one-shot HSE06 on r2SCAN+rVV10 orbitals and geometries run on polar o-phase (Pca21) Hf0.5Zr0.5O2 (110) film with 4 layers of metal ions and vacuum on both sides, polar axis c, Hf and Zr in alternate planes, bare (remark: not checked against measurements; it may have no barrier to the lower form; only metastable) finished: specific surface energy (mean of both faces) = 1.51 J/m², relative energy ΔE referenced to monoclinic P21/c bulk = 936.0 meV per cation
rev-vdW-DF2 run on bare tetragonal SrTiO3(001), TiO2-ended, ordered monolayer of the phosphonic acid C4H11O3P (R-PO(OH)2 → RPO3H* + H*, R = butyl, H* on a surface anion), 2.2 molecules per nm², 2 per cell finished: number of gauche defects in the tails = 0 per cell, mean molecule–substrate bond count = 2 per molecule, average O–Ti bond length (molecule–surface) = 1.98 angstrom